DFT results

DFT (r2SCAN) gives Sc₂Ga₃Si₂ [C2/m] a second-order elastic constant C46 of 0.7 GPa.